DFT results

Within r²SCAN, LaNiPtSn2 (P4/nmm) is found to have a ΔHf of -0.8 eV per atom.